Computed values

Task: estimate the transition-state theory on ωB97M-V//r²SCAN+rVV10 result for the reaction O-H* + HfCl4 → O-HfCl3* + HCl at a full inhibitor layer of butanoic acid (bound by nPrCOOH + OH* → C4H7O2* + H2O; 3.4 per nm²), less one molecule per cell, on OH-terminated amorphous SiO2 (4.1 OH nm⁻²) (10 Pa gas pressure, 1.45 nm² cell) (remark: not checked against measurements; one patch of a glass that a learned potential made; the separated products may be too high; the slab has a lower form; with estimated vibrations).
Answer: Arrhenius activation energy for desorption of the gaseous product at 250 °C 0.44 eV and log10 of the desorption rate constant of the gaseous product in s⁻¹ at 250 °C 11.4

Task: estimate the transition-state theory on ωB97M-V//r²SCAN+rVV10 result for the reaction [C6H6N]* + Hf(MeCp)2Me(OMe) → Me* + [C6H6N]Hf(MeCp)2(OMe) (Hf(MeCp)2Me(OMe) = methoxo(methyl)bis(methylcyclopentadienyl)hafnium) at a full inhibitor layer of aniline (bound by aniline + OH* → C6H6N* + H2O; 4.2 per nm²) on OH-terminated amorphous HfO2 (6.7 OH nm⁻²) (10 Pa gas pressure, 1.19 nm² cell) (remark: not checked against measurements; one patch of a glass that a learned potential made; with estimated vibrations).
Answer: Arrhenius activation energy for desorption of the gaseous product at 250 °C 1.05 eV and log10 of the desorption rate constant of the gaseous product in s⁻¹ at 250 °C 10.2

Q: What does transition-state theory on r²SCAN+rVV10 give for the reaction Mo(CO)6 → Mo(CO)5* + CO on F/NH-terminated amorphous Si3N4 (4.3 F nm⁻², 4.3 NH nm⁻²) (10 Pa gas pressure, 1.16 nm² cell) (remark: not checked against measurements; its edge-sharing tetrahedra may be unusually reactive; one patch of a glass that a learned potential made; the slab has a lower form)?
A: The Arrhenius activation energy for desorption of the gaseous product at 250 °C is 0.16 eV, the log10(ν_des / s⁻¹) of the gaseous product at 250 °C is 14.5 and the log10 of the desorption rate constant of the gaseous product in s⁻¹ at 250 °C is 12.9.